{"formula": "3-atom Mo cluster on TiN(111) terminated by a complete F layer at the positions of the next N layer", "case": "adsorbed without reacting with the surface", "xc": "PBEsol", "remark": "the same calculation in r2SCAN+rVV10 missed its lab check; rests on an intact structure that is metastable against reacting with the surface; an idealized termination", "energy of the heaped or upright form less the flat-lying form [eV]": 0.00}